Calculations on the (10-10) facet of trigonal Au$_{2}$CuNi$_{3}$Sn$_{6}$ [P-3m1, trigonal] (3.5 Å thick film) with hybrid DFT (HSE06) yield a calculated bandgap of 0.00 eV.
With HISS, we obtain for the (11-20) facet of rhombohedral CaClNSr [R3m, rhombohedral] (7.5 Å thick film) a calculated bandgap of 1.96 eV.
With hybrid DFT (HSE06), we obtain for a slab cut parallel to the (10-11) plane of vanadium diboride (approx. thickness 8 Å, Ti instead of the outermost V) a calculated bandgap of 0.00 eV.
With DFT (r2SCAN), we obtain for hexagonal Co$_{3}$FeY$_{2}$ [P6$_{3}$/mmc, hexagonal] a calculated bandgap of 0.00 eV.
With HSE03, we obtain for the (101) surface of Ga6Sn [P4/nbm] (9.4 Å film) a calculated bandgap of 0.00 eV.
Calculations on the (010) facet of monoclinic CdCu$_{2}$GeS$_{3}$Te [Cm, monoclinic] (7.9 Å thick film) with DFT (r2SCAN) yield a calculated bandgap of 1.73 eV.
Calculations on a slab cut parallel to the (100) plane of GaMg$_{2}$PtSr (approx. thickness 9 Å, In instead of the outermost Ga) with hybrid DFT (HSE06) yield a calculated bandgap of 0.00 eV.
With DFT-PBEsol, we obtain for the (110) facet of tetragonal Al$_{3}$AuRu$_{2}$ [P4/mmm, tetragonal] (4.3 Å thick film) a calculated bandgap of 0.00 eV.
Calculations on the (10-10) facet of trigonal AlPd$_{3}$Sc$_{2}$ [P-3m1, trigonal] (7.8 Å thick film) with HSEsol yield a calculated bandgap of 0.00 eV.
Calculations on the (10-11) facet of rhombohedral IrRh$_{4}$ [R-3m, rhombohedral] (4.6 Å thick film) with N12 yield a calculated bandgap of 0.00 eV.
Measurements on NdTe2 (P4/nmm) find a band gap of 0.48 eV. With hybrid DFT (HSE06), we obtain for tetragonal neodymium ditelluride [P4/nmm, tetragonal] a calculated bandgap of 0.00 eV.
Calculations on GdAl2Si2 [P-3m1] with EV93 yield a calculated bandgap of 0.00 eV.